Calculated properties

YBr3 (R-3) by rVV10 => bulk modulus 14 GPa
Sr₂CdZnO₂Se₂ (P3m1) by DFT (PBEsol) => bulk modulus 59 GPa
Ni3Ga (I4/mmm) by CHGNet 0.3.0 (machine-learned potential) (remark: doubtful: it relaxed to a cell whose proportions differ from the given one's by over 8%) => bulk modulus 174 GPa
ScVSb (I4/mmm) by PET-MAD-S 1.6 (machine-learned potential) => bulk modulus 87 GPa
Ta3W (Immm) by EAM (force field) => bulk modulus 216 GPa
MgTlO6Br (P312), on the lattice of MgTlO6I by SevenNet-0 (machine-learned potential) => bulk modulus 93 GPa
NaRhS2 (R-3m) by PET-OMat-S (machine-learned potential) => bulk modulus 66 GPa
LaAu₅ (P6/mmm), with the lattice vectors of PuAu₅ by DFT (PBEsol) => bulk modulus 145 GPa
WMo (Fd3̄m) by EAM (force field) => bulk modulus 291 GPa
TiMo₅ (Cmmm), with the lattice vectors of HfMo₅ by r2SCAN meta-GGA => bulk modulus 200 GPa
Cu₂In₂SnSb (R3m), with the lattice vectors of Au₂In₂SnSb by DFT (PBEsol) => bulk modulus 34 GPa
BaSr₂S₃ (C2/c) by MACE-MPA-0 (machine-learned potential) => bulk modulus 45 GPa